Simulation summary

RbScTiO4 (space group No. 2) / r2SCAN+rVV10 / density 3.76 g/cm³ / energy above competing phases 40 meV/atom / cohesive energy 6.30 eV/atom
CuNiO(SO4) (space group C2/c) / r2SCAN+U / density 4.47 g/cm³ / energy above competing phases 75 meV/atom